DFT results

## monoclinic NbTa3 (P2/m, monoclinic), in the NbMo3 lattice
DFT-PBEsol results
theoretical band gap: 0.00 eV

## tetragonal BaSrPb2O6 (P4/mmm, tetragonal)
PBE+D3 results
theoretical band gap: 0.00 eV

## trigonal CdMg2O3 (P3m1, trigonal)
DFT-PBEsol results
theoretical band gap: 0.33 eV

## Fe4Co (Fmmm), -1.5% uniaxial strain along [100]
DFT-PBEsol results
theoretical band gap: 0.00 eV